1. complex of hydrogen with silicon-site sulfur close to where SiO<sub>2</sub> meets (001)-oriented Si, 4.0 Å into the Si from interface 1: HISS (remark: one site in one model; the same calculation in HSE06 missed its lab check) transition level above valence band of Si (+1/0) 1.41 eV